First-principles data

- MoN in Pnma, no. 62, solute K atoms, element-rich limits at μi = μi(pure element) or where a vacancy formation energy reaches zero, other compounds neglected: optB86b-vdW on r2SCAN geometries (remark: the same calculation in r2SCAN missed its lab check; the perfect host can distort, which makes this less sure; this route is in doubt) equilibrium activation energy for diffusion by the Mo vacancy mechanism, relative to its most stable site (Mo-rich limit) 3.41 eV, activation energy for Mo-vacancy-mediated diffusion at equilibrium under N-rich conditions, referenced to the most stable site 2.33 eV
- Mo3Si in Pm-3n, dissolved Li, rich limits set by the pure elements or spontaneous vacancies, ignoring other compounds: optB86b-vdW on r2SCAN geometries (remark: the same calculation in r2SCAN missed its lab check) equilibrium activation energy for diffusion by the Mo vacancy mechanism, relative to its most stable site (Mo-rich limit) 4.66 eV, activation energy for Mo-vacancy-mediated diffusion at equilibrium under Si-rich conditions, referenced to the most stable site 3.86 eV